Calculated properties

GaF3 (R-3m)
functional: TASK
CBM effective mass: 0.45 m₀

L12 Pt3Sn (Pm-3m), Ag substitutional on Pt, 1 of 24 replaced
functional: HSE
electronic density of states near the Fermi level (within about 0.4 eV): 0.178 states/eV per atom